Calculated properties

HgZn2S3 in R3m; MS0; cell volume per atom: 21.7 Å3/atom
WCu in P4/mmm, #123; DFT-LDA; calculated band gap E$_{g}$: 0.00 eV
ZrSe$_{2}$ in R$\bar{3}$m, #166, -1.5% biaxial strain in the (0001) plane; optB88-vdW; energy difference ΔE with respect to the unstrained lattice: 4.878 meV atom⁻¹; half-trace of the in-plane stress tensor (compression negative): -1.964 GPa
AlBAs$_{2}$ in R3m, #160, -2% uniaxial strain along [1-100]; HSE06 hybrid DFT; calculated minimum direct band gap: 1.357 eV; energy difference ΔE with respect to the unstrained lattice: 3.825 meV atom⁻¹; σ$_{uniaxial}$ (tensile > 0): -3.378 GPa
ZrAuIn in F$\bar{4}$3m, #216; GGA-PBEsol (remark: without LO-TO splitting); highest-frequency Γ mode without LO–TO splitting: 177 cm^-1
Fe$_{2}$Co$_{3}$Pd in P4mm, #99, on the lattice of Fe2Co3Ni; GGA-PBEsol; minimum optical phonon frequency ω$_{min}$ at the Γ point (imaginary modes negative): 97.15 cm^-1
D022 VAl3 in I4/mmm, +1% biaxial strain in the (110) plane, other dimensions held; HISS; minimum optical phonon frequency ω$_{min}$ at the Γ point (imaginary modes negative): 227.7 cm^-1
InGaPAs in P3m1, #156; HSE06 hybrid DFT; ΔH$_{f}$: -0.39 eV/atom
Pb$_{3}$Hf$_{2}$O$_{7}$ in I4/mmm, #139; revPBE0; calculated band gap E$_{g}$: 3.79 eV
Rb$_{3}$O$_{4}$F in I4/mmm, #139; MS-B86bl; cell volume per atom: 23.1 Å3/atom
BaLi$_{2}$AgZn in I4mm, #107; GGA-PBEsol; ΔH$_{f}$: -0.12 eV/atom
Zr$_{2}$Pt$_{2}$GeSn in R3m, #160; HLE17; directional harmonic mean hole mass ⟨1/m$_{h}$*⟩⁻¹: 0.454 m_e
Sc$_{3}$Se$_{2}$O$_{2}$ in C2/m, #12; optB88-vdW; mean density of states in a window of roughly ±0.2 eV centred on E$_{F}$: 0.301 states/eV per atom
RuAl$_{5}$ in P4/mmm, #123; MACE-MPA-0 (machine-learned potential); c$_{44}$: 30.08 GPa; Poisson's ratio from the Hill-averaged bulk and shear moduli: 0.338; longitudinal wave velocity of the polycrystalline aggregate: 5.965 km s⁻¹; transverse elastic wave velocity in the polycrystal: 2.950 km s⁻¹; elastic Debye temperature θ$_{D}$: 393.8 K
Rb$_{2}$AgBr$_{3}$Cl in Amm2, #38; r2SCAN meta-GGA (remark: without LO-TO splitting); highest-frequency Γ mode without LO–TO splitting: 238 cm^-1
Ti$_{3}$Sn in Pm$\bar{3}$n, #223; MACE-MPA-0 (machine-learned potential); ΔH$_{f}$: -0.31 eV/atom
Hf$_{2}$ZrTiO$_{8}$ in Cmmm, #65; HSE06 hybrid DFT; calculated minimum direct band gap: 4.332 eV
MgIrZn in Amm2; GGA-PBEsol; ΔH$_{f}$: -0.28 eV/atom
CuCdGaSe$_{3}$ in Cm, #8; GGA-PBEsol; cell volume per atom: 23.5 Å3/atom
Ar in P6$_{3}$/mmc, #194, at 3 GPa; PET-MAD-S 1.6+D3(BJ) (machine-learned potential); cell volume per atom: 27.2 Å3/atom
TiFeNiAl in F$\bar{4}$3m, #216, +4.5% biaxial strain in the (001) plane; DFT-LDA; mean density of states in a window of roughly ±0.2 eV centred on E$_{F}$: 0.684 states/eV per atom; mean carrier speed at the Fermi energy: 3.069 10⁵ m/s; largest atomic spin magnetic moment: 0.000 Bohr magnetons; energy difference ΔE with respect to the unstrained lattice: 34.71 meV atom⁻¹; half-trace of the in-plane stress tensor (compression negative): 11.89 GPa
AgPt$_{3}$ in Pmmm, #47; HSE12s; mean density of states in a window of roughly ±0.2 eV centred on E$_{F}$: 0.800 states/eV per atom; mean carrier speed at the Fermi energy: 4.505 10⁵ m/s
YInF$_{6}$ in Fm$\bar{3}$m, #225; PET-MAD-S 1.6 (machine-learned potential) (remark: without LO-TO splitting); highest-frequency Γ mode without LO–TO splitting: 622 cm^-1
Mn$_{2}$CoIn in F$\bar{4}$3m, #216; r2SCAN+rVV10 (remark: not the ground state); ΔH$_{f}$: 0.01 eV/atom